Computed values

anisotropic Eliashberg theory in r²SCAN gives Ti₃PN (Cmcm) an anisotropic Eliashberg T_c (r2SCAN, with any spin-orbit correction) of 0.0 K.

DFT (r2SCAN) gives K₂SiAs₂ (Ibam) a volume per atom of 30 A^3/atom.

PBE0 predicts that B-type Y₂O₃ has a net spin moment of 0.0 Bohr magnetons per atom.

HSE06+D3 predicts that gamma-SeO2 (Pmc21) has a net spin moment of 0.0 Bohr magnetons per atom.

Boltzmann equation in the hybrid HSE06+D3 gives InSiS₃ (P3̄1m) (remark: relaxed again to a c axis 7% shorter than its try's) a ratio of maximum to minimum directional lattice thermal conductivity at 300 K from the Boltzmann transport equation with HSE06 of 2.48, a proportion of lattice thermal conductivity due to interband phonon tunnelling at 300 K (Boltzmann transport, HSE06) of 2.92 %, a mean relative phonon linewidth at 300 K (BTE, HSE06) of 1.96 %, a smallest principal value of the HSE06 BTE lattice thermal conductivity tensor at 300 K of 2.77 W/mK and a Tr(κ_ph)/3 at 300 K at the HSE06 level of 5.5 W/mK.

DFT (r2SCAN) gives the molybdenum carbide Mo₂C (P3̄1m) an E_f of -0.1 eV per atom. In the lab, Mo2C (phase not stated) shows a formation enthalpy of -10.9 kcal/mol (298 K).

r²SCAN+rVV10 predicts that the (120) surface of niobium antimonide Nb₅Sb₄ (I4/m) has a vacuum work function of 4.7 eV.

DFT (r2SCAN) gives SrAu3Al3 (Pmmn) a calculated E_gap of 0.0 eV.

DFT (r2SCAN) predicts that MgSc2O4 (Fd-3m) has a volumetric mass density of 3.54 g/cm^3, a signed distance to the hull of all other phases (positive above) of 45 meV atom⁻¹ and a cohesive energy (E_coh) of 6.58 eV per atom.

DFT (r2SCAN) gives Sr3MgPd (Cm) a B_0 of 16 GPa.

DFT (r2SCAN) gives PdPt₄ intermetallic (I4/m) an E_f of 0.0 eV per atom.

DFT (r2SCAN) gives a BaAu₂SiSe₄(010) slab (I222) an ionization potential (IP) of 5.7 eV.